formula & space group & method & perceptual lightness L* & CIELAB a* & CIE 1976 b* coordinate & C*_ab \\
\hline
Fe2Co4AlSi & R-3m, #166 & r2SCAN meta-GGA & 84 & -9 & 3 & 9 \\
HoPdGa2 & Cmcm, #63 & r2SCAN meta-GGA & 77 & -1 & 4 & 4 \\
Hf2VRu5B2 & P4/mbm, #127 & r2SCAN meta-GGA & 80 & 1 & 0.00 & 1 \\
Ca2Ag3ZnAl4 & P-4m2, #115 & r2SCAN meta-GGA & 85 & -6 & 12 & 13 \\
Ti4V2Si3C3 & C2/c, #15 & r2SCAN meta-GGA & 73 & 0.00 & 0.00 & 0.00 \\
CrCoRh2 & I4/mmm, #139 & r2SCAN meta-GGA & 85 & 0.00 & 3 & 3 \\
YZn2Ga & P6_3/mmc, #194 & r2SCAN meta-GGA & 84 & -1 & 3 & 4 \\
Mg4GaGe3 & Pmm2, #25 & r2SCAN meta-GGA & 75 & 2 & -8 & 9 \\
NbRuTe & R-3m, #166 & r2SCAN+rVV10 & 73 & -1 & -3 & 3 \\
Sc5Sn2Ge2 & Cmce, #64 & r2SCAN meta-GGA & 72 & 2 & 0.00 & 2 \\
Ca3ScPt4 & P4/mmm, #123 & r2SCAN meta-GGA & 86 & 0.00 & 13 & 13 \\
La3Pd2Ge3 & Cmcm, #63 & r2SCAN meta-GGA & 72 & 1 & 2 & 3 \\
IrPtGa2 & P4/mmm & r2SCAN meta-GGA & 77 & 1 & 7 & 7 \\
Zr2CuGe4 & Cmcm, #63 & r2SCAN meta-GGA & 79 & 0.00 & 4 & 4 \\
MgIrPtAl & F-43m & r2SCAN meta-GGA & 79 & 2 & 5 & 5 \\
Ti4Mn3Co & Pmmm, #47 & r2SCAN meta-GGA & 75 & 2 & 1 & 2 \\